First-principles data

According to DFT (r2SCAN), LiAg₂SO₄F [#111] (remark: doubtful: the cell and its end members may not have kept one structure) has an energy of mixing from Ag3SO4F and Li3SO4F in the P-43m structure of 20.60 meV/atom.

At the SevenNet-l3i5 (machine-learned potential) level, Li2AgSO4F [P-42m] (remark: doubtful: the cell and its end members may not have kept one structure) shows an energy of mixing from Ag3SO4F and Li3SO4F in the P-43m structure of 46.92 meV/atom.